First-principles data

Within PBE, MnBa2KTe4Br (I4/mcm, #140) is found to have an enthalpy of formation of -1.1 eV per atom.
IrTeCl (C2/m) was studied in r2SCAN+rVV10, where its enthalpy of formation equals -0.5 eV per atom.
Within HSE06, CsKPdPo2 (Pmmn) is found to have a computed E_gap of 0.6 eV.
Hg3BiO4I (R3, #146) was studied in optB86b-vdW, where its volume per atom equals 26 Å3/atom.
Ta3Co2B3Te (C2/m) was studied in r2SCAN+rVV10, where its computed E_gap equals 0.0 eV.
Within PBE, Li4AgI5 (I-4) is found to have a magnetization M of 0.0 μB per atom.
Within LDA, CsRbAu2 (C2/c) (compare: mixture) is found to have a LDA equilibrium volume of 33.67 Å3/atom and a LDA-calculated formation enthalpy ΔHf at 0 K of -0.190 eV per atom.
Cr2Fe3Cu5S10 (P1, #1) was studied in HSE06, where its computed E_gap equals 1.5 eV.
Co3Tl8Cl14 (C2/m, #12) was studied in r2SCAN+U+rVV10, where its computed min. direct gap equals 2.82 eV.
C7H12N2Cl2 (C2/m, #12) was studied in r2SCAN+D4, where its enthalpy of formation equals -0.2 eV per atom.
Within PBE, Sc2Gd (P6/mmm, #191) is found to have a volumetric mass density of 5.06 g/cm^3, a formation energy ΔEcp relative to the most competing phases of 60 meV atom⁻¹, an energy of cohesion of 3.91 eV per atom and a DOS(EF) of 1.82 per eV per atom.
Li2Te2O5 (C2/c) was studied in r2SCAN+rVV10, where its enthalpy of formation equals -1.5 eV per atom.